DFT results

| Compound | Symmetry | Case | Functional | Remark | Result |
|---|---|---|---|---|---|
| reaction Al(CH3)2Cl* → Al(CH3)Cl* + CH3* on Al-terminated γ-TiAl(110) precovered with 7.3 Br per nm² | - | lateral cell area: 1.37 nm² | harmonic transition-state theory on optB88-vdW//rev-vdW-DF2 | the same calculation in rev-vdW-DF2 missed its lab check on clean surfaces' barriers; the surface itself rearranges; the layer has a lower arrangement that the search missed; the barrier may be too high, as the path starts above the reactants' lowest state; may include a further rebuilding of the surface; may be too fast, as any rise to the separated fragments isn't counted | log₁₀ of the forward rate constant k_f (s⁻¹) at 200 °C 1.1; log₁₀ of the forward rate constant k_f (s⁻¹) at 300 °C 2.8; log₁₀ of the forward rate constant k_f (s⁻¹) at 400 °C 4.1 |
| elementary step SiF* → F* + Si* on the (110) surface of CoSi₂ terminated by both Co and Si | - | - | rev-vdW-DF2 | not checked against measurements | reaction energy relative to isolated adsorbed species, without coadsorbate interactions 0.59 eV |
| ordered Hf₀.₅Zr₀.₅O₂ | Pc | N_O–La_Hf pair, polar orthorhombic phase, Hf and Zr in alternate (001) planes, charge +1, spin 1/2, on the O site with 2 Hf and 2 Zr at a mean 2.19 Å, about C1 symmetry, nucleus: O with 2 Zr at 2.15 to 2.36 Å and 2 Hf at 2.18 to 2.33 Å, 2.57 Å from the atom with the most spin | r²SCAN on HSE06 geometries | this charge is never the stable one | nuclear quadrupole coupling constant of ¹⁷O -0.80 MHz; ∫(ρ↑ − ρ↓) dV over the atom's Voronoi cell 0.042 electrons |
| I-precovered (5.9 atoms/nm²), Si-terminated C54-TiSi₂(111) with adsorbed TiI₄ | - | lateral cell area: 1.36 nm² | r²SCAN+rVV10//rev-vdW-DF2 | the same calculation in rev-vdW-DF2 missed its lab check on clean surfaces; the layer has a lower arrangement that the search missed | adsorption energy, with more negative values meaning stronger binding -0.61 eV |
| MgO | Fm-3m | Sc on Mg's site next to a vacancy of O, charge 0, spin 1/2, about C2v symmetry, nucleus: Mg with 5 O at 2.10 to 2.12 Å, 4.08 Å from the atom with the most spin | PBEsol on HSE06 geometries | the isotropic part lacks core polarization | isotropic hyperfine constant a(²⁵Mg) 5.05 MHz; ²⁵Mg axial hyperfine parameter b (A∥ = a + 2b) 0.15 MHz |
| a shorted capacitor of wurtzite Al0.67Sc0.33N (0001) between Nb(111) electrodes | - | 8 cation planes thick, ordered alloy with zigzag chains of the rarer cation, bcc Nb strained to fit the film, abrupt single-domain model, planes counted from the interface that the polarization points away from | r²SCAN+rVV10 | not checked against measurements; the electrode is strained by up to 5.3% | mean cation Bader charge q_Bader in cation plane 1 2.18 e; mean cation Bader charge q_Bader in cation plane 2 2.23 e; mean cation Bader charge q_Bader in cation plane 3 2.23 e; mean cation Bader charge q_Bader in cation plane 4 2.23 e; mean cation Bader charge q_Bader in cation plane 5 2.23 e; mean cation Bader charge q_Bader in cation plane 6 2.23 e |
| shorted FeCAP made of (001)-oriented Pca21 Hf₀.₅Zr₀.₅O₂ and (100)-oriented, oxygen-terminated IrO₂ electrodes | - | 8 cation planes thick, ordered alloy, rutile IrO2 strained to fit the film, abrupt single-domain model, polarization counted from cubic fluorite, with 1 O removed for each outermost cation at its top interface, polarized toward the top interface | RPBE on r²SCAN+rVV10 geometries | not checked against measurements; some inner layers became tetragonal or distorted; an electrode reconstructed; the reference film became distorted at an interface | change in conduction band offset at the top electrode relative to the stoichiometric interface -0.07 eV |
| amorphous Ga-Zn oxide (Ga:Zn = 2:1) | - | O atom (bonded to 2 Ga and 1 Zn; 2.77 Å from the defect) at an O vacancy holding one H (charge +1; as H on metal; the missing O was bonded to 3 Ga; nearest metals Ga at 1.8 Å, Ga at 1.9 Å, Ga at 2.9 Å, Ga at 3.5 Å and Zn at 3.5 Å) | r²SCAN | such values missed their lab check; a learned potential made the glass | ¹⁷O quadrupole coupling constant (C_Q) 4.87 MHz; asymmetry parameter η of the electric field gradient tensor 0.32 |
| cubic yttrium sesquioxide | - | Hf_Y–F_O pair, charge -2, spin 1, on the Y site with 6 O at a mean 2.28 Å, about C1 symmetry, nucleus: Hf with 5 O at 2.09 to 2.24 Å, part of the defect, 3.72 Å from the atom with the most spin | DD-PBE0 on HSE06 geometries | hardly checked against measurements for such a metal; the isotropic part lacks core polarization | ¹⁷⁷Hf Fermi contact hyperfine interaction -8.96 MHz; ¹⁷⁷Hf anisotropic hyperfine parameter b (A∥ = a + 2b) 4.15 MHz |
| reduced-density amorphous InGaZnO₄ (ρ = 4.75 g cm⁻³) | - | O atom (neighbours Zn at 2.03 Å (which has 5 O), In at 2.04 Å (4 O), In at 2.13 Å (5 O); 2.52 Å from the defect) at an O vacancy (charge +2; the missing O was bonded to 3 In; nearest metals In at 2.2 Å, In at 2.3 Å, In at 2.6 Å, Ga at 3.3 Å and Zn at 3.7 Å), 1 eV line broadening, absolute energy scale set by the measured peak of ZnO | r²SCAN with half a core hole | not checked against measurements; a learned potential made the glass; includes a lasting rearrangement of the glass | peak absorption cross section at the oxygen K edge (1st peak out of 4) 0.77 Mb; absolute height of the 2nd of 4 peaks in the oxygen K-edge absorption spectrum 0.94 Mb; absolute height of the 3rd of 4 oxygen K-edge absorption peaks 0.82 Mb; σ_peak (O K-edge, peak 4 of 4) 0.61 Mb |
| the gas-phase silylation Sc(N(CH3)2)3 + Si2H6 → Sc(N(CH3)2)2(SiH3) + SiH3N(CH3)2 | - | - | ωB97M-V//ωB97X-D3(BJ) | not checked against measurements | relative enthalpy ΔH of the singlet TS in step 1 of 2 at 298 K (separated reactants as zero) -23.5 kJ mol⁻¹ |
| hydroxylated α-Al2O3(0001), with 15.3 bridging OH per nm² | - | band of the O-H stretch of weakly hydrogen-bonded OH bonded to two Al (one mode per cell) at the reacting site after the step O-H* + SiPh(OMe)3 → O-SiPh(OMe)2* + MeOH, 1.4 nm² cell | rev-vdW-DF2 | not checked against measurements; the product may have lower forms | IR intensity per cell from the dynamic dipole normal to the surface 99 km/mol |
| W–O bond cleavage in WO₂(OH)-OWO₂OH (a cluster model of WO₃) by OH⁻ in aqueous solution | - | 2 additional explicit water molecules, 1 M etchant, hydrolysis | ωB97M-V/SMD//B3LYP-D4 | this method missed its lab check; rough, as its top isn't a saddle; the metal has fewer neighbors than in many solids, so may react far more easily than its film; the metal may hold too few waters; ωB97M-V's barriers on metals are below measured ones; forms with a further bridge, which can be much lower, were left out | gas-phase ΔE_el part of the activation Gibbs energy at 25 °C 13.5 kJ mol⁻¹; solvation part of ΔG_act (continuum model, T = 25 °C) 14.0 kJ mol⁻¹; ΔZPVE term in ΔG‡ (25 °C) -2.9 kJ mol⁻¹; finite-temperature enthalpy correction to the Gibbs free energy barrier (without ZPVE) at 25 °C -0.6 kJ mol⁻¹; contribution of the entropy of activation to ΔG‡ at 25 °C (−TΔS‡) 1.1 kJ mol⁻¹ |
| gallium mononitride | - | Hᵢ–Vac_N pair, charge +2, atom: N with 4 Ga at 1.88 to 2.00 Å, 3.2 Å from the defect | PBEsol ΔSCF on r²SCAN geometries | such values missed their lab check; the H fills the vacancy | N 1s BE shift vs. pristine crystal 0.94 eV |
| a-InGaO (In:Ga = 3:1) | - | O atom (bonded to 2 In and 1 Ga; 2.51 Å from the defect) at interstitial H (charge -1; as H on metal; nearest metals In at 2.0 Å, In at 2.1 Å, In at 2.1 Å, In at 2.4 Å and In at 4.0 Å) | HSE06 on r²SCAN geometries | such values missed their lab check; a learned potential made the glass; usually not the lowest form at this charge | ¹⁷O quadrupole coupling constant (C_Q) 6.23 MHz |
| amorphous In-Ga-Zn oxide (In:Ga:Zn = 4:1:1) | - | O atom (bonded to 2 In and 1 Ga at 1.84 to 2.09 Å), defect-free, quenched sample 7 | HSE06 on r²SCAN geometries | such values missed their lab check; a learned potential made the glass | ¹⁷O quadrupole coupling constant (C_Q) 5.92 MHz |
| a 5-atom Mn cluster on bare Si(100), with buckled dimers (p(2×2)) | - | lowest form found, unreacted with the surface | r²SCAN+rVV10 | this method missed its lab check; an atom lies within the surface; the flat form isn't level | per-atom atomisation energy of the adsorbed cluster into gas-phase atoms, leaving the clean slab 3.24 eV |
| zinc blende AlN with Mg on 16.7% of the cation sites and Sn on 16.7% of the cation sites | - | stress-free, one quasi-random Al32Mg8Sn8N48 cell | GGA-PBEsol | the same calculation in HSE06 missed its lab check | calculated E_gap (counting any defect levels) 1.72 eV |
| wurtzite AlN | P63mc | Au on Al's site, charge +2, spin 1, about C3v symmetry, nucleus: N with 4 Al at 1.87 to 1.90 Å, 2.91 Å from the atom with the most spin, mean of 6 alike | r²SCAN on HSE06 geometries | - | ¹⁴N NQCC 0.13 MHz; ∫(ρ↑ − ρ↓) dV over the atom's Voronoi cell 0.042 electrons |
| dangling orbital on arsenic back-bonded to two Ga atoms close to where Al2O3 meets the As-terminated (001) face of GaAs | - | 0.7 Å into the GaAs from interface 1, the upper As-terminated (001) face of GaAs against Al2O3, total charge 0, reaction: among the atoms of As• + HCl, a step that breaks Cl-H and forms As-H and Al-Cl | r²SCAN + harmonic transition-state theory | one path at one site in one model; a more direct path may be much lower; only H's modes are counted; no tunnelling; not checked against measurements | forward H/D kinetic isotope effect at 125 °C 1.5; forward H/D kinetic isotope effect at 400 °C 1.4 |
| I-precovered Ir(111) (4.8 I per nm²) with adsorbed C₂H₅ | - | lateral cell area: 1.03 nm² | rev-vdW-DF2 | - | shortest C–Ir bond length between adsorbate and surface 2.14 Å; maximum C–H bond distance in the adsorbate 1.11 Å; carbon–carbon bond length in the adsorbate 1.52 Å |
| β-trisilicon tetranitride | - | P_Si–Ge_Si pair, charge 0, spin 1/2, about C1 symmetry, nucleus: Si with 4 N at 1.74 Å, 4.52 Å from the atom with the most spin | r²SCAN on HSE06 geometries | this charge is never the stable one; the isotropic part lacks core polarization | ²⁹Si a_iso -16.3 MHz; A_dip(²⁹Si) (A∥ = A_iso + 2A_dip) -0.91 MHz |
| Mo | Im-3m | randomly placed Ti atoms on Mo sites, 25.0 per 100 lattice sites | r²SCAN on PBEsol geometries | - | estimated relative weight of Mo states in the Fermi-level PDOS 65 %; estimated relative weight of Ti states in the Fermi-level PDOS 35 % |
| amorphous Al₂O₃ capped with amorphous ZrO₂ | - | O atom (bonded to 1 H at 0.98 Å and 2 Zr at 2.21 to 2.31 Å; bonded to the added H; 5.4 Å into the amorphous ZrO2 from the interface) at interstitial H (charge +1; 5.1 Å into the amorphous ZrO2 from the interface) in a stack | r²SCAN ΔSCF on HSE06 geometries | atoms' shifts narrowly missed their lab check; one small model of the interface; includes a wider rearrangement of the stack | O 1s chemical shift from the average binding energy in the bulk-like region of the amorphous ZrO₂ in the absence of the defect 1.37 eV |